Relaxed structures from a DFT study of the gas-phase protolysis SnCl4 + CH3C(O)OH → Sn(CH3C(O)O)Cl3 + HCl

They can include metastable forms and fragments. Learned potentials proposed many of the starting structures.

A free molecule (2 C, 3 Cl, 3 H, 2 O and 1 Sn atoms, singlet), relaxed in ωB97X-D3(BJ):
11
pbc="F F F"
Sn 1.498 0.432 1.114
C -1.669 -0.428 -1.24
H -1.888 -1.498 -1.335
H -2.533 0.108 -0.823
H -1.455 0.006 -2.228
C -0.485 -0.211 -0.354
O 0.178 -1.139 0.161
O -0.1 1 -0.091
Cl 0.993 -0.4 3.178
Cl 3.314 -0.462 0.06
Cl 2.145 2.592 1.557

The reactants' complex (2 C, 4 Cl, 4 H, 2 O and 1 Sn atoms, singlet), relaxed in ωB97X-D3(BJ):
13
pbc="F F F"
Sn 0.502 -0.796 2.119
Cl -0.235 1.359 2.398
Cl 2.676 -1.266 1.607
Cl 0.46 -1.501 4.321
Cl -1.133 -2.25 1.318
C 0.078 1.162 -2.13
H -0.444 2.115 -1.948
H 1.158 1.339 -2.169
H -0.292 0.752 -3.08
C -0.247 0.233 -1.001
O 0.565 -0.048 -0.122
O -1.481 -0.234 -1.029
H -1.607 -0.865 -0.286
